Simulation summary

AlVO₃ in R3c; r²SCAN+U; total magnetic moment per atom: 0.40 μB/atom
Fe₂GaVO₆ in P1; r²SCAN+U (remark: the magnetic order is undecided); total magnetic moment per atom: 0.00 μB/atom